First-principles data

PBEsol run on Ti2HfCN2 (Imm2), (010) surface, 6.5 Å film finished: avg. NN distance rNN = 2.100 angstrom, slab thickness between the outermost nuclei = 4.433 angstrom, shortest interatomic distance = 2.033 angstrom
PBEsol run on rutile VO2, (100) slab, film thickness 6.8 Å finished: avg. NN distance rNN = 1.822 angstrom, slab thickness between the outermost nuclei = 6.463 angstrom, shortest interatomic distance = 1.769 angstrom
PBEsol run on orthorhombic VPtNi (Imm2), (100) slab, film thickness 6.6 Å finished: avg. NN distance rNN = 2.462 angstrom, slab thickness between the outermost nuclei = 5.249 angstrom, shortest interatomic distance = 2.410 angstrom
PBE+D3(BJ) run on tetragonal Bi2OS2 (P4/nmm), 2D sheet, 2 monolayers finished: avg. NN distance rNN = 2.504 angstrom, thickness excluding van der Waals radii = 24.89 angstrom, average spacing between neighboring layers = 13.87 angstrom
PBE run on SnGeO4 (P2/c), (001) surface, 7.6 Å film finished: avg. NN distance rNN = 1.901 angstrom, slab thickness between the outermost nuclei = 7.030 angstrom, shortest interatomic distance = 1.800 angstrom
PBE+D3(BJ) run on monoclinic InSb3Te6 (Cm), 2D sheet, 1 ML finished: avg. NN distance rNN = 2.979 angstrom, thickness excluding van der Waals radii = 7.352 angstrom, cell parameter a = 4.238 angstrom, cell parameter along the b axis = 7.272 angstrom
PBEsol run on BaLa2HfO6, (001) film, about 9 Å thick (on the ordered crystal's own axes), with Bi for the outermost La finished: avg. NN distance rNN = 2.160 angstrom, thickness excluding van der Waals radii = 7.764 angstrom, nearest-neighbour distance from a substitution site to the rest of the slab = 2.143 angstrom
PBEsol run on orthorhombic NaLiAl2Se4 (C2221), (010) slab, film thickness 9.6 Å finished: avg. NN distance rNN = 2.474 angstrom, slab thickness between the outermost nuclei = 9.343 angstrom, shortest interatomic distance = 2.369 angstrom
PBE+D3(BJ) run on rhombohedral BiSbSeTe2 (R3m), 2D sheet, 1 ML finished: avg. NN distance rNN = 2.975 angstrom, thickness excluding van der Waals radii = 7.365 angstrom, cell parameter a = 4.221 angstrom
PBE run on Al2AsSb (R3m), (11-20) surface, 12.7 Å film finished: avg. NN distance rNN = 2.526 angstrom, slab thickness between the outermost nuclei = 11.52 angstrom, shortest interatomic distance = 2.452 angstrom
PBE run on CaZrSi2, (010) thin film, around 8 Å in thickness, indices relative to the ordered structure's axes, outermost Ca exchanged for Mg finished: avg. NN distance rNN = 2.613 angstrom, thickness excluding van der Waals radii = 6.486 angstrom, nearest-neighbour distance from a substitution site to the rest of the slab = 2.838 angstrom
PBE run on CuPt-ordered InGaSb2 (R3m), (11-20) surface, 4.5 Å film finished: avg. NN distance rNN = 2.695 angstrom, slab thickness between the outermost nuclei = 3.065 angstrom, shortest interatomic distance = 2.644 angstrom
PBEsol run on orthorhombic W2MoSi6 (C222), (001) slab, film thickness 13.2 Å finished: avg. NN distance rNN = 2.502 angstrom, slab thickness between the outermost nuclei = 11.10 angstrom, shortest interatomic distance = 2.432 angstrom
PBEsol run on hexagonal Ti2SeS (P-6m2), (11-20) slab, film thickness 9.8 Å finished: avg. NN distance rNN = 2.418 angstrom, slab thickness between the outermost nuclei = 8.763 angstrom, shortest interatomic distance = 2.297 angstrom
PBEsol run on TaAl, (110) film, about 12 Å thick ({100} on the underlying cubic axes), with In for the outermost Al finished: avg. NN distance rNN = 2.803 angstrom, thickness excluding van der Waals radii = 10.56 angstrom, nearest-neighbour distance from a substitution site to the rest of the slab = 2.905 angstrom
PBE+D3(BJ) run on NbMoS3Se (Cm), sheet, 1 layer finished: avg. NN distance rNN = 2.440 angstrom, thickness excluding van der Waals radii = 3.279 angstrom, cell parameter a = 3.276 angstrom, cell parameter along the b axis = 5.674 angstrom
PBEsol run on Bi-I, (10-11) slab, film thickness 18.6 Å finished: avg. NN distance rNN = 3.089 angstrom, slab thickness between the outermost nuclei = 16.81 angstrom, shortest interatomic distance = 3.086 angstrom
PBE+D3(BJ) run on monoclinic SnSSe (Cm), 2D sheet, 2 monolayers finished: avg. NN distance rNN = 2.624 angstrom, thickness excluding van der Waals radii = 9.183 angstrom, average spacing between neighboring layers = 5.940 angstrom
PBE run on tetragonal Hf3CN2 (I4/mmm), (001) slab, film thickness 6.9 Å finished: avg. NN distance rNN = 2.231 angstrom, slab thickness between the outermost nuclei = 4.718 angstrom, shortest interatomic distance = 2.176 angstrom
PBEsol run on Mn2AlB2 MAB phase, (100) slab, film thickness 8.6 Å finished: avg. NN distance rNN = 2.001 angstrom, slab thickness between the outermost nuclei = 7.317 angstrom, shortest interatomic distance = 1.745 angstrom
LDA run on orthorhombic WCu (Cmme), (010) slab, film thickness 8.2 Å finished: avg. NN distance rNN = 2.511 angstrom, slab thickness between the outermost nuclei = 6.248 angstrom, shortest interatomic distance = 2.431 angstrom
PBE run on tetragonal Ni2HgSi (P4/mmm), (110) slab, film thickness 12.1 Å finished: avg. NN distance rNN = 2.444 angstrom, slab thickness between the outermost nuclei = 10.97 angstrom, shortest interatomic distance = 2.300 angstrom
PBEsol run on monoclinic RbGeCl3 (P21/m), (100) slab, film thickness 21.9 Å finished: avg. NN distance rNN = 2.522 angstrom, slab thickness between the outermost nuclei = 20.20 angstrom, shortest interatomic distance = 2.309 angstrom
PBE run on CdZnSeTe (R3m), (11-20) surface, 10.9 Å film finished: avg. NN distance rNN = 2.548 angstrom, slab thickness between the outermost nuclei = 9.132 angstrom, shortest interatomic distance = 2.406 angstrom
PBEsol run on CsCl-type RbI, (110) slab, film thickness 18.5 Å finished: avg. NN distance rNN = 3.743 angstrom, slab thickness between the outermost nuclei = 15.45 angstrom, shortest interatomic distance = 3.699 angstrom
PBE run on hexagonal HfMoP (P-62m), (10-10) slab, film thickness 6.0 Å finished: avg. NN distance rNN = 2.557 angstrom, slab thickness between the outermost nuclei = 4.465 angstrom, shortest interatomic distance = 2.419 angstrom
PBE run on orthorhombic PtNiSi2 (Pmn21), (100) slab, film thickness 5.3 Å finished: avg. NN distance rNN = 2.307 angstrom, slab thickness between the outermost nuclei = 3.391 angstrom, shortest interatomic distance = 2.250 angstrom
PBE run on PtSn4-type IrSn4, (110) slab, film thickness 11.3 Å finished: avg. NN distance rNN = 2.712 angstrom, slab thickness between the outermost nuclei = 10.38 angstrom, shortest interatomic distance = 2.673 angstrom
PBE run on Hf3ZrO8 (Immm), (010) surface, 3.4 Å film finished: avg. NN distance rNN = 2.049 angstrom, slab thickness between the outermost nuclei = 2.570 angstrom, shortest interatomic distance = 2.036 angstrom
PBE run on cubic TaB (Fm-3m), (110) slab, film thickness 11.4 Å finished: avg. NN distance rNN = 2.256 angstrom, slab thickness between the outermost nuclei = 9.835 angstrom, shortest interatomic distance = 2.175 angstrom
PBEsol run on tetragonal rutile SnO2, (001) slab, film thickness 9.6 Å finished: avg. NN distance rNN = 2.008 angstrom, slab thickness between the outermost nuclei = 8.292 angstrom, shortest interatomic distance = 1.970 angstrom
PBEsol run on orthorhombic PdSi, (100) slab, film thickness 5.5 Å finished: avg. NN distance rNN = 2.393 angstrom, slab thickness between the outermost nuclei = 4.426 angstrom, shortest interatomic distance = 2.392 angstrom